Simulation summary

[PET-MAD-S 1.6 (machine-learned potential)] CuInTe2 (I-42d), +1.5% biaxial strain in the (110) plane: strain energy = 3.778 meV per atom, average in-plane normal stress (+ tensile, − compressive) = 1.276 GPa
[PBE+D3(BJ)] trigonal In₃GaTe₂Se₂ (P3m1), +3% biaxial strain in (0001), no Poisson relaxation: strain energy = 12.34 meV per atom, average in-plane normal stress (+ tensile, − compressive) = 2.065 GPa
[LDA] HfPtSe₂Te₂, sheet, isotropic in-plane strain of +0.75%: strain energy = 1.055 meV per atom, average in-plane stress (tensile positive) = 0.599 N/m
[PET-OMat-S (machine-learned potential)] orthorhombic FePdB₂ (Amm2), +2.4% biaxial strain in (001), no Poisson relaxation: strain energy = 14.75 meV per atom, average in-plane normal stress (+ tensile, − compressive) = 9.738 GPa
[PET-MAD-S 1.6 (machine-learned potential)] BiSbS3, sheet, +0.8% biaxial strain in its plane: strain energy = 0.553 meV per atom, average in-plane stress (tensile positive) = 0.387 N/m
[PET-OMAD-S+D3(BJ) (machine-learned potential)] trigonal ordered Mg₀.₅Zn₀.₅O (P3m1), uniaxially strained by +1% along [0001]: strain energy = 0.404 meV per atom, stress along the uniaxial loading direction (positive for tension) = 1.120 GPa
[PET-OMat-S (machine-learned potential)] Pb3SnS4 (P4/mmm), +1.6% biaxial strain in the (110) plane: strain energy = 5.275 meV per atom, average in-plane normal stress (+ tensile, − compressive) = 1.906 GPa
[GGA-PBE] rhombohedral Sc₃InO₆ (R3), uniaxially strained by -1.2% along [0001]: strain energy = 1.107 meV per atom, stress along the uniaxial loading direction (positive for tension) = -2.161 GPa
[PET-OMat-S (machine-learned potential)] rhombohedral ordered Hf₀.₆Ti₀.₄N (R3̄m), +2% uniaxial deformation along [0001], cell otherwise fixed: strain energy = 5.642 meV per atom, stress along the uniaxial loading direction (positive for tension) = 8.102 GPa
[GGA-PBEsol] ZrSnS2Se2, sheet, -1% uniaxial strain along a shortest lattice vector: strain energy = 0.925 meV per atom, 2D uniaxial stress σ (positive in tension) = -0.720 N/m
[PET-OMat-S (machine-learned potential)] monoclinic ordered Sn₀.₅Ge₀.₅Se₂ (P2₁/c), +1.6% uniaxial deformation along [010], cell otherwise fixed: strain energy = 1.108 meV per atom, stress along the uniaxial loading direction (positive for tension) = 0.800 GPa
[MACE-MPA-0+D3(BJ) (machine-learned potential)] rhombohedral MgZn₂In₂O₆ (R3m), +0.8% (0001) biaxial strain: strain energy = 1.419 meV per atom, average in-plane normal stress (+ tensile, − compressive) = 2.153 GPa